amorphous InGaZnO4 of low density (5.53 g/cm³), Zn atom (bonded to 4 O at 1.89 to 2.40 Å), defect-free, quenched sample 8; LAK on r2SCAN geometries (remark: such values missed their lab check; a learned potential made the glass); ⁶⁷Zn NQCC (C_Q): 41.9 MHz